Calculated properties

Q: What does HSE06 (partly with r2SCAN force constants) + T-matrix and Boltzmann transport give for Ti on Ga's site in ZnInGaO4 in R3m (ordered model, charge +1, no free-carrier scattering, 1e20 defects/cm³) (remark: the same calculation in r2SCAN missed its lab check on dopants that give free carriers; the defect's scattering is probably a little low; the real, disordered material conducts heat much less well)?
A: The mean defect-induced phonon scattering rate at 4 THz is 11 ns⁻¹.

Q: What does DFT (r2SCAN) give for the 24 Ga atoms in a-In-Ga-O (cation ratio In:Ga = 2:1) (pristine, quenched model 4) (remark: not checked against measurements; a learned potential made the glass)?
A: The σ of the initial-state Ga 1s CLS over atoms is 0.21 eV, the lowest Ga 1s binding energy relative to the mean over Ga atoms (initial state) is -0.42 eV and the max. initial-state Ga 1s BE shift (vs. the mean of these Ga atoms) is 0.48 eV.

Task: estimate the r2SCAN on HSE06 geometries result for the Si–vacancy complex (Si_La–Vac_O) in A-La2O3 (charge +2, spin 1/2, on the O site with 6 La at a mean 2.73 Å, about Cs symmetry, nucleus: La with 6 O at 2.35 to 2.71 Å, with the most spin).
Answer: net unpaired spin inside the atomic Voronoi polyhedron 0.197 electrons

Task: estimate the optB86b-vdW on r2SCAN geometries result for Ni dissolved in ZrC in Fm-3m (chemical-potential range limited by precipitation of the pure elements or by vacancies forming spontaneously, without other compounds as competing phases) (remark: the same calculation in r2SCAN missed its lab check; this route is in doubt).
Answer: equilibrium Ea for Zr-vacancy-assisted diffusion from the ground-state site, Zr-rich 12.97 eV and C-rich equilibrium activation enthalpy of diffusion via V_Zr, with its most stable site as the zero of energy 9.41 eV

Task: estimate the DFT (r2SCAN) result for the Cu–Sn complex (Cu_Ga–Sn_Ga) in zincblende GaAs (charge -1, atom: Sn with 4 As at 2.58 to 2.61 Å, part of the defect).
Answer: net Bader charge on Sn in the ground state 0.79 e

Q: What does RPBE//rev-vdW-DF2 give for the reaction Ru(acac)2(CO)2* → Ru(CH3C(O)CHC(CH2)O)(acac)(CO)2* + H* on Ru(0001) precovered with 5.0 CH3 per nm² (1.59 nm² cell, acac: acetylacetonate) (remark: the reactant is unbound in this method, so this means little)?
A: The intrinsic activation energy of the surface step, from the adsorbed reactant is 0.30 eV.

Task: estimate the DFT (r2SCAN) result for the F-43m AlP host with cadmium incorporated at 1.56% of the aluminum lattice positions (3.8×10²⁰ cm⁻³) (neutral dopants in a periodic supercell, undoped r2SCAN lattice parameters, without SOC) (remark: not checked against measurements; its carriers are neither clearly free nor bound).
Answer: EC(doped) − EC(undoped) with the host cores aligned 0.029 eV, unfolded weight at the conduction band edge Ec 99 % and percentage contribution of cadmium to the conduction band minimum (CBM) 0.7 %

Q: What does hybrid DFT (HSE06) give for a V_O defect in the vicinity of the interface between a-Al2O3 and the (11-20) surface of ZnO (0.5 Å into the ZnO from interface 1, total charge +2, reaction: H in the O vacancy + H on a nearby anion → the vacancy + H2) (remark: one path at one site in one model; not checked against measurements)?
A: The energy of the transition state relative to the final state is 0.11 eV.

Task: estimate the harmonic transition-state theory on r2SCAN+rVV10//rev-vdW-DF2 result for the reaction Ir(MeCp)(chd)* → Ir(cyclo[C(CH2)CHCHCHCH])(chd)* + H* on Ir(211) precovered with 7.7 NH per nm² (1.82 nm² cell, chd: 1,3-cyclohexadiene) (remark: the same calculation in rev-vdW-DF2 missed its lab check on clean surfaces' barriers; may be too fast, as any rise to the separated fragments isn't counted).
Answer: common logarithm of the reaction probability per surface collision from the gas phase at 300 °C, layer blocking not included 0.0

Task: estimate the DFT (r2SCAN) result for an O vacancy with added NH near the interface of amorphous HfO2 on amorphous InGaZn4O7 (0.2 Å into the amorphous HfO2 from interface 1) (remark: one site in one model; the passivant doesn't stay bonded at the defect; the defect moves or rebonds away from this site; this method missed its lab check).
Answer: oxygen-hydrogen bond length, charge state +4 0.975 Å, harmonic O-H bond-stretching frequency, q = +4 3459 cm-1, anharmonic oxygen-hydrogen stretching wavenumber, charge +4 3165 cm-1, harmonic vibrational frequency of the O-D stretch, charge +4 2518 cm-1 and anharmonic O–D stretching-mode wavenumber (q = +4) 2363 cm-1

Q: What does r2SCAN+rVV10 give for HfO2 (polar orthorhombic Pca2₁) doped with Gd on 6.25% of the cation sublattice and charge-balanced by vacancies on 1.56% of O sites ((111) layer under equibiaxial strain of +3%, one Hf30Gd2O63 special quasi-random cell, domain-wall-free polarization reversal through the tetragonal phase) (remark: this method missed its lab check; the tetragonal structure is no minimum here, so the path may pass by others; real films switch at far lower fields)?
A: The intrinsic coercive field for forward switching, from the steepest slope of the energy path is 15.4 MV/cm and the intrinsic switching field from the maximum slope of the energy path, backward is 4.7 MV/cm.

Q: What does HSE06-D3(BJ)//r2SCAN+rVV10 give for the reaction Hf(OCH3)* + F* + CH3OH(g) → Hf(OCH3)2* + HF(g) at a top Hf atom (originally bonded to 6 F; already out on the surface, 6.3 Å from its lattice site) on fluorinated (-111) facet of m-HfO2 carrying 18.3 F per square nanometre (with surface reconstruction, 1.31 nm² surface cell) (remark: not checked against measurements; includes a rearrangement of the surface; the surface has many rebuilt forms, and lower ones may exist; the surface is metastable, as it has a lower form)?
A: The ΔE of ligand uptake is 0.15 eV.

Q: What does RPBE//rev-vdW-DF2 give for the reaction Pt(CH3)2(CO)2(g) + 7/2 O2(g) → Pt(s) + 2 CO2(g) + 2 CO(g) + 3 H2O(g) (remark: this method missed its lab check, putting depositions too far uphill)?
A: The ΔE_elec of reaction is -13.18 eV, the free energy of reaction, ΔGr, at 200 °C and a partial pressure of 1 bar for each gas is -14.57 eV, the free energy of reaction, ΔGr, at 300 °C and a partial pressure of 1 bar for each gas is -14.87 eV and the free energy of reaction, ΔGr, at 400 °C and a partial pressure of 1 bar for each gas is -15.15 eV.

Task: estimate the r2SCAN+rVV10 result for the removal of one surface atom as CCl(g) on diamond(111), with one H on each top C atom, after replacing 13.7 H per nm² by Cl (0.88 nm^2 surface supercell) (remark: not checked against measurements; an upper bound; its electronic state is in doubt; this coverage is unstable against its neighbours, or a lower structure was missed).
Answer: removal energy at the easiest site found, with any ligands taken from the surface 5.88 eV

Q: What does DFT (r2SCAN) give for an O atom (bonded to 1 In and 2 Ga; 2.82 Å from the defect) at interstitial H (charge +1; as a hydroxyl; nearest metals Ga at 2.5 Å, Ga at 2.6 Å, Ga at 2.6 Å, Zn at 2.7 Å and In at 2.8 Å) in amorphous In-Ga-Zn oxide (In:Ga:Zn = 2:3:1) (remark: such values missed their lab check; a learned potential made the glass)?
A: The oxygen-17 quadrupolar coupling C_Q is 5.92 MHz and the asymmetry ηQ of the quadrupole coupling tensor is 0.52.

Task: estimate the DD-RSH-CAM result for Ru on Ba's site in rhombohedral BaTiO3 in R3m.
Answer: r_min(Ru–O), charge state q = 0 1.97 Å, Ru displacement from the ideal lattice site, charge state 0 1.01 Å, r_min(Ru–O), charge state q = -1 2.02 Å, Ru displacement from the ideal lattice site, charge state -1 1.65 Å, r_min(Ru–O), charge state q = -3 2.06 Å and Ru displacement from the ideal lattice site, charge state -3 1.81 Å

Q: What does r2SCAN+rVV10 on r2SCAN geometries give for an interstitial Ag in PSG, P/Si = 0.125 (+2 charge state, Fermi level at the middle of the gap, averaged over supercells using the most stable site in each) (remark: not checked against measurements; the glass is a bond-switching model; charge or spin leaves the guest in some cells)?
A: The incorporation energy with respect to bulk Ag is 4.93 eV and the solution energy relative to a free silver atom is 1.76 eV.

Q: What does DD-PBE0 on HSE06 geometries give for the Sr–Ta complex (Sr_Hf–Ta_Hf) in m-HfO2 (charge -2, spin 1/2, about C1 symmetry, nucleus: O with 1 Ta at 2.04 Å and 2 Hf at 2.06 to 2.12 Å, 2.04 Å from the atom with the most spin) (remark: the sign means little, as η is near 1)?
A: The nuclear quadrupole coupling constant of ¹⁷O is 1.76 MHz.

Q: What does DFT (r2SCAN) give for an O atom (neighbours Ga at 1.84 Å (which has 3 O), Ga at 1.88 Å (4 O), Zn at 2.01 Å (3 O); 2.56 Å from the defect) at an O vacancy holding one H (charge 0; as H on metal; the missing O was bonded to 2 Ga and 2 Zn; nearest metals Zn at 1.8 Å, Ga at 2.1 Å, Zn at 2.6 Å, Ga at 2.8 Å and Zn at 3.1 Å) in a-Ga-Zn-O (cation ratio Ga:Zn = 1:1) (remark: a learned potential made the glass; it may ionize in a larger cell; this form is never the stable one in HSE06)?
A: The integrated s spin density within the atom's PAW sphere is 0.008 electrons and the np↑ − np↓ within the atomic PAW sphere is 0.040 electrons.

Q: What does DFT-PBEsol give for the band of the bend of OH bonded to Si (the higher in wavenumber of 2 such; one mode per cell) at the reacting site before the step In-O-H* + HfCl4 → In-O-HfCl3* + HCl (earlier: InMe3 binds at O-H and loses Me as CH4, then H2O replaces the grafted group's Me with OH, releasing CH4 (twice)) on SiO2(101) (α-cristobalite, 4.9 single silanols/nm²) (supercell cross-section 1.6 nm²) (remark: not checked against measurements; rough, from few k-points)?
A: The infrared band strength per cell, summed over the two in-plane axes is 20 km/mol.

Task: estimate the TASK result for H_i near the SiO2/Si-strained Si0.5Ge0.5(001) interface (d = 0.4 Å from interface 2 into a-SiO2, bonding: 1 Si (q = +1), 1 Si (q = -1)) (remark: one site in one model; includes a wider rearrangement of the stack; its rebonding leaves an atom further out short of a bond; its depth differs with its charge; the same calculation in HSE06 missed its lab check).
Answer: defect effective U parameter centered on charge state 0 0.28 eV

Q: What does HSE06-D3(BJ)//r2SCAN+rVV10 give for the etch step (*N)2(*NH)GaBr → the surface without it + GaBr(g) (GaBr leaving; once the site has reacted with 1 HBr) on bare GaN(10-10) (0.99 nm² cell) (remark: not checked against measurements; a higher saddle may lie on the way; a spin crossing wasn't calculated; it's only for a move to another site; the saddle covers only part of the step; the saddle may be that of another motion)?
A: The forward barrier height ΔE‡ is 3.76 eV, the reverse barrier from the adsorbed products is 0.11 eV and the overall energy barrier (largest increase from any state to a subsequent one, including desorption) is 7.25 eV.

Task: estimate the DFT (r2SCAN) result for an O atom (bonded to 4 Zn; 2.73 Å from the defect) at an O vacancy holding two H (charge +2; as one H on metal and a hydroxyl; the missing O was bonded to 4 Zn; nearest metals Zn at 1.8 Å, Zn at 1.9 Å, Zn at 2.1 Å, Zn at 2.4 Å and Zn at 3.4 Å) in a-Ga-Zn-O (cation ratio Ga:Zn = 1:2) (remark: such values missed their lab check; a learned potential made the glass).
Answer: oxygen-17 quadrupolar coupling C_Q 3.62 MHz and asymmetry ηQ of the quadrupole coupling tensor 0.27

Q: What does HSE06-D3(BJ)//r2SCAN+rVV10 give for the reaction InCl3(py)* + pyridine(g) → InCl3(py)2* (py = pyridine) at a top In atom (originally bonded to 5 O) on adsorbate-free In2O3(111) (bixbyite) (1.78 nm^2 surface supercell) (remark: not checked against measurements; a state may be metastable)?
A: The ΔE of ligand uptake is -1.28 eV.

Q: What does HSE06-D3(BJ)//r2SCAN+rVV10 give for the ligand transfer F* + Sn(acac)2 → acac* + SnF(acac), which hands acac to the added Al atom (originally bonded to 5 F) on α-AlF3(01-12) carrying one AlF3 adspecies (1.92 nm^2 surface supercell) (remark: not checked against measurements; the product has a lower form)?
A: The reaction energy from the most stable bound state found to the separated products is 2.47 eV.

Q: What does r2SCAN with semicore states give for a Ga atom (bonded to 4 O at 1.85 to 1.87 Å) in a-InGaZnO (In:Ga:Zn = 1:3:6) (pristine, quenched model 8) (remark: such values missed their lab check; a learned potential made the glass; the sign means little, as η is near 1)?
A: The ⁷¹Ga quadrupole coupling constant (C_Q) is -9.9 MHz.

Task: estimate the PW6B95-D3(BJ)//ωB97X-D3(BJ) result for the gas-phase ligand exchange Al(CH3CH(CH3)O)(CH3)2 + SiCl(CH3)3 → Al(CH3CH(CH3)O)(CH3)Cl + Si(CH3)4 (remark: not checked against measurements).
Answer: molar reaction enthalpy ΔrH at T = 298 K -54.3 kJ mol⁻¹

Task: estimate the r2SCAN on HSE06 geometries result for the Ca–Ga complex (Ca_Al–Ga_Al) in wurtzite AlN (charge 0, spin 1/2, about C1 symmetry, nucleus: Ca with 5 N at 2.18 to 2.92 Å, part of the defect, 2.22 Å from the atom with the most spin) (remark: the isotropic part lacks core polarization).
Answer: A_iso(⁴³Ca) -5.54 MHz and anisotropic ⁴³Ca hyperfine constant b (A∥ = a + 2b) -8.11 MHz

Q: What does DFT-PBEsol give for tin at the coincidence-lattice interface of iridium (111) with the tantalum-terminated (0001) face of WC-type TaN (1.02 nm² of interface per solute atom, surface cell ratio 16:13, relative rotation 13.9°, residual TaN strain 2.7% / 2.7%) (remark: the same calculation in r2SCAN missed its lab check; an idealized interface, with no sites tried inside the TaN; the conductor would break within itself first)?
A: The change in Griffith work of interfacial separation per solute atom (Rice-Wang, negative if embrittling), solute on the iridium fracture surface is -1.93 eV.

Task: estimate the r2SCAN with HSE06 band edges result for Co on Si's site in zinc-blende GeSi in F-43m (remark: unreliable, as a larger cell changes the relaxation energy greatly; this method missed its lab check on levels).
Answer: reorganisation energy λ for electron capture by a centre of charge 0 0.15 eV

Task: estimate the DFT (r2SCAN) result for a Co interstitial in MgO in Fm-3m (in the energetically most favorable arrangement on its migration route) (remark: a rival form or path lies close; the supercell may bias an open shell's anisotropy; not checked against measurements).
Answer: isotropic elastic dipole in charge state +1 with the Fermi level at the VBM (positive for lattice expansion) 23.6 eV

Q: What does rev-vdW-DF2 give for the elementary step SiCH3(ads) → CH3(ads) + Si(ads) on PF3-precovered (2.9 nm⁻²) δ-Ni2Si(100) with Ni termination, indexed in the b < a < c setting (cell cross-section 1.05 nm^2)?
A: The stretched C-Si bond length in the TS geometry (bond breaking) is 2.31 Å, the magnitude of the imaginary frequency at the transition state in the rigid-slab approximation is 191 cm-1, the transition-state net Bader charge of the adsorbate is 0.30 e and the ΔE_ZPE‡ for the forward reaction is -0.06 eV.